Fe5IrSi2 (space group P-4m2) / DFT (r2SCAN) / total magnetic moment per atom: 1.5 μB/atom
Pa3Te (space group Pm-3m) / DFT (r2SCAN) (remark: with spin-orbit coupling) / signed distance to the hull of all other phases (positive above): 54 meV/atom